Compound, Symmetry, Case, Theory, Result
tetragonal ordered AlP0.5As0.5, P-4m2, "Ge-on-P substitution, dopant: Ge, 12.5%", PBE0, theoretical width of the largest electronic gap close to E_F 1.420 eV; theoretical energy gap between occupied and unoccupied states 0.000 eV; total spin magnetic moment of the cell 0.998 Bohr magnetons; maximum local spin moment 0.250 Bohr magnetons
cubic ordered HgTe0.75S0.25, P-43m, -, r²SCAN, theoretical energy gap 0.00 eV